Computed values

formula & space group & theory & remark & heat of formation [eV per atom] & lab value \\
\hline
SnNi$_{3}$CoY & P2/m & HSE06 hybrid DFT & doubtful: a missing or small moment may come from starting with too little spin, or none & -0.18 & - \\
InMg$_{2}$SbO$_{6}$ & R3 & DFT-LDA & - & -2.42 & - \\
Hg$_{2}$Li$_{2}$RbCsSe$_{4}$ & Cmm2 & AM05 & - & -0.99 & - \\
AlCuNiIr & F$\bar{4}$3m & DFT (PBEsol) & - & -0.38 & - \\
InGa$_{2}$Al$_{3}$As$_{4}$Bi$_{2}$ & Cm & DFT (PBEsol) & - & -0.14 & - \\
La2AgF8 & C2/m & optB88-vdW & - & -3.51 & - \\
CuPtMg$_{4}$ & I422 & HSE06 hybrid DFT & - & -0.46 & - \\
Mo$_{5}$Ti$_{2}$Nb & I4/mmm & HSE06 hybrid DFT & doubtful: it includes the strain energy of another functional's geometry & -0.05 & - \\
AuRuF$_{6}$ & R$\bar{3}$ & r²SCAN+rVV10 & not the ground state & -1.60 & - \\
ScCo4Au & F-43m & DFT-LDA & - & -0.23 & - \\
Zn$_{2}$Ca$_{3}$Eu & P4mm & r2SCAN meta-GGA & - & -0.18 & - \\
In$_{2}$AuPt & P$\bar{3}$m1 & rSCAN & - & -0.45 & - \\
Pt$_{4}$Zr$_{3}$As$_{4}$ & I$\bar{4}$2m & r2SCAN meta-GGA & - & -0.94 & - \\
SiGe$_{5}$Sb$_{8}$ & Cc & r2SCAN meta-GGA & - & 0.24 & - \\
CdZn₃SeTeS₂ & No. 25 & DFT-LDA & - & -0.65 & - \\
SnAuAg & R$\bar{3}$m & r²SCAN+rVV10 & doubtful: it includes the strain energy of another functional's geometry & -0.03 & - \\
GaIn$_{3}$N$_{3}$Sb & Pm & PET-MAD-S 1.6 (machine-learned potential) & - & 0.09 & - \\
Ge$_{3}$Si$_{2}$C & P3m1 & r2SCAN meta-GGA & - & 0.34 & - \\
KAs$_{3}$ & I4/mcm & r2SCAN meta-GGA & doubtful: it relaxed to a cell whose proportions differ from the given one's by over 8% & 0.10 & - \\
Pb6SnSe7 & I4/mmm & r2SCAN meta-GGA & - & -0.64 & - \\
AlW$_{3}$Zr$_{2}$ & R$\bar{3}$m & r2SCAN meta-GGA & - & -0.18 & - \\
ZrAl$_{2}$PbO$_{6}$ & P$\bar{3}$m1 & r²SCAN+rVV10 & - & -2.79 & - \\
CuTiB & Cmcm & r²SCAN+SOC & - & -0.64 & - \\
PbZnAg$_{2}$Se$_{4}$ & I$\bar{4}$ & PBEsol+D3(BJ) & - & -0.14 & - \\
In2Al2AsSb3 & P-4m2 & PET-OMAD-S (machine-learned potential) & - & -0.12 & - \\
Li2HOCl & P4mm & RPA@r²SCAN & - & -1.84 & - \\
Pb$_{4}$SeTe$_{3}$ & P4/mmm & rSCAN & - & -0.53 & - \\
Zr3TiP2Se4 & Pm & r²SCAN+D3(BJ) & - & -1.50 & - \\
LiCu3SSe & P3m1 & DFT (PBEsol) & - & -0.27 & - \\
IrHf & P4/mmm & PET-MAD-S 1.6 (machine-learned potential) & - & -0.96 & IrHf (phase not stated): formation enthalpy -196.1 kJ/mol (crystal structure not reported) \\
TaV$_{2}$ZrN$_{4}$ & P2/m & r2SCAN meta-GGA & - & -1.34 & - \\
Bi$_{3}$AsS$_{3}$Te$_{3}$ & Pm & PET-OMat-S+D3(BJ) (machine-learned potential) & - & -0.26 & - \\